Task: estimate the GGA-PBEsol result for a Ge-for-As substitution (GeAs) in monoclinic AsS2Sc3 (space group C2/m, #12) (substituted fraction x = 1/5).
Answer: density of electronic states g(E) within roughly 0.4 eV on either side of the Fermi level 0.413 states/eV per atom

Q: What does r²SCAN give for monoclinic GeN4Si2 (010) (space group P21/m, #11) (film thickness 5.9 Å)?
A: The electron affinity is 4.39 eV.

Task: estimate the r²SCAN+D3(BJ) result for an O-for-F substitution (OF) in tetragonal CuF4Sr (space group I4/mcm, #140) (substituted fraction x = 1/16).
Answer: substitution energy 3.44 eV

Task: estimate the GGA-PBEsol result for neutral antisite Sc on the Al sublattice (ScAl) in hexagonal Al2Pt3Sc (space group P63/mmc, #194) (48-atom cell, chemical potentials of the pure elements).
Answer: defect formation enthalpy ΔH_f 0.19 eV

Q: What does r²SCAN+D3(BJ) give for a neutral Al monovacancy (VAl) (site 4 of 7) in tetragonal Al11Hf5 (space group P4mm, #99) (hafnium-rich, 32 atoms/cell)?
A: The defect formation enthalpy ΔH_f is 1.40 eV.

Q: What does GGA-PBEsol give for an Ir-for-Sn substitution (IrSn) in LN-type zinc metastannate (substituted fraction x = 1/8)?
A: The substitution energy is 3.82 eV.

Task: estimate the r²SCAN-L result for a Cr-for-Mo substitution (CrMo) in orthorhombic MoNiP (space group Pnma, #62) (substituted fraction x = 1/8).
Answer: density of electronic states g(E) within roughly 0.4 eV on either side of the Fermi level 0.717 states/eV per atom, spin polarization P close to the Fermi level 4.33 %, net magnetic moment of the simulation cell (spin only) 3.635 Bohr magnetons and maximum local spin moment 2.737 Bohr magnetons

Task: estimate the r²SCAN result for tetragonal CuIn2LiS4 (space group I-4, #82).
Answer: a-axis length 5.589 Å and c-axis length 11.23 Å

Task: estimate the BEEF-vdW result for hexagonal CuGaMn (11-20) (space group P-6m2, #187) (film thickness 10.2 Å).
Answer: density of electronic states g(E) within roughly 0.2 eV on either side of the Fermi level 0.637 states/eV per atom, spin polarization P close to the Fermi level -39.45 % and maximum local spin moment 3.407 Bohr magnetons

Task: estimate the N12 result for the (110) surface of Sc2CrF8 (space group C2/m) (10.2 Å film).
Answer: calculated band gap 0.76 eV

Q: What does DFT-LDA give for a neutral Si monovacancy (VSi) in orthorhombic IrSiTi (space group Pnma, #62) (supercell size: 24 atoms) (remark: doubtful: the average over energy may be far from the value at the Fermi level itself, and can even change the other way)?
A: The density of electronic states g(E) within roughly 0.4 eV on either side of the Fermi level is 0.659 states/eV per atom.

Task: estimate the HSE result for neutral antisite Ge on the Ti sublattice (GeTi) in tetragonal GePd9Ti2 (space group P4/mmm, #123) (48-atom cell, chemical potentials of the pure elements) (remark: doubtful: it includes the strain energy of another functional's geometry).
Answer: defect formation enthalpy ΔH_f 0.58 eV

Task: estimate the r²SCAN result for a neutral Ru monovacancy (VRu) in hexagonal Ba3N3Ru (space group P63/m, #176) (supercell size: 28 atoms).
Answer: avg. 1NN radial relaxation around the defect (+ outward, − inward) 0.652 Å and maximum displacement of a host atom from its unrelaxed position 0.660 Å

Task: estimate the r²SCAN+rVV10 result for InGa7Se5S3 (space group P1).
Answer: calculated largest eigenvalue gap in the neighborhood of the Fermi level 1.504 eV and calculated E_LUMO − E_HOMO 1.504 eV

Task: estimate the r²SCAN result for neutral interstitial Bi (Bi(i)) in tetragonal Bi2CsMg4Sb (space group P4/mmm, #123) (supercell size: 32 atoms).
Answer: maximum displacement of a host atom from its unrelaxed position 0.238 Å

Q: What does DFT-LDA give for monoclinic Ag2Cu3In (010) (space group Cm, #8) (film thickness 6.1 Å)?
A: The calculated band gap is 0.00 eV.

Q: What does HSE12s give for monoclinic HfPdSi (010) (space group P21/m, #11) (film thickness 3.9 Å)?
A: The VBM depth below vacuum is 4.71 eV.

Q: What does r²SCAN give for rhombohedral ordered Sc2AgIn0.5Al0.5 (10-10) (space group R-3m, #166) (film thickness 5.6 Å)?
A: The work function Φ is 3.70 eV.

Q: What does r²SCAN+SOC give for hexagonal Pd2Sn3 (0001) (space group P63/mmc, #194) (film thickness 6.5 Å) (remark: doubtful)?
A: The work function Φ is 3.97 eV.

Task: estimate the r²SCAN result for tetragonal NiPtW (100) (space group I4mm, #107) (film thickness 6.8 Å).
Answer: average nearest-neighbor distance 2.513 Å, distance between the top and bottom atomic planes of the slab 5.956 Å and min. internuclear distance 2.350 Å

Q: What does GGA-PBEsol give for rhombohedral Al2AsB3P4 (space group R3m, #160)?
A: The G_Hill is 73.96 GPa, the polycrystalline Young's modulus (Hill) is 182.7 GPa, the elastic constant C11 is 220.7 GPa, the elastic constant C12 is 49.64 GPa and the elastic constant C13 is 52.17 GPa.

Q: What does r²SCAN give for orthorhombic IrRh (110) (space group Pmmn, #59) (film thickness 8.8 Å)?
A: The density of electronic states g(E) within roughly 0.2 eV on either side of the Fermi level is 1.230 states/eV per atom.

Task: estimate the r²SCAN+SOC result for tetragonal PdTa (space group P4/mmm, #123).
Answer: density of electronic states g(E) within roughly 0.2 eV on either side of the Fermi level 0.744 states/eV per atom and average band velocity magnitude at E_F 5.352 10⁵ m/s

Task: estimate the r²SCAN result for NaHf2N3 (space group P-3m1).
Answer: a-axis length 3.238 Å and c-axis length 8.315 Å